Calculated properties

[r2SCAN meta-GGA] WS3 [Pm-3m], +4.5% biaxial strain in the (001) plane: mean in-plane stress, positive in tension = 8.483 GPa
[rev-vdW-DF2] Ge2Ga2Te5 [P-3m1, No. 164], +2.4% (0001) biaxial strain: mean in-plane stress, positive in tension = 1.490 GPa
[r2SCAN meta-GGA] YAl3O6 [C2/m, No. 12], (001)-plane biaxial strain: -3.6%, cell clamped out of plane: mean in-plane stress, positive in tension = -17.95 GPa
[DFT (PBE)] SiO2 [P6222, No. 180], -3% (10-10) biaxial strain: mean in-plane stress, positive in tension = -6.356 GPa